First-principles data

Ti(SeO₃)₂ (P2₁/c, No. 14); Boltzmann equation in r²SCAN; off-diagonal share of the lattice thermal conductivity at 300 K from r2SCAN Boltzmann transport 36.03 %; maximum-to-minimum directional phonon thermal conductivity ratio at 300 K from the r²SCAN functional 1.69; lattice thermal conductivity along the least conductive direction at 300 K (r2SCAN) 1.08 W m⁻¹ K⁻¹; mean phonon Γ/ω (r2SCAN, 300 K) 5.2 %; Tr(κ_L)/3 at 300 K from DFT (r2SCAN) and the Boltzmann transport equation 1.47 W m⁻¹ K⁻¹
SrCu₂GeS₄ (P3₂21, No. 154); Boltzmann equation in r²SCAN; off-diagonal share of the lattice thermal conductivity at 300 K from r2SCAN Boltzmann transport 12.31 %; anisotropy factor κ_lat(max)/κ_lat(min) at T = 300 K from the BTE with the r2SCAN meta-GGA 1.07; lattice thermal conductivity along the least conductive direction at 300 K (r2SCAN) 1.66 W m⁻¹ K⁻¹; mean relative phonon linewidth at 300 K (BTE, r2SCAN) 4.26 %; Tr(κ_L)/3 at 300 K from DFT (r2SCAN) and the Boltzmann transport equation 1.73 W m⁻¹ K⁻¹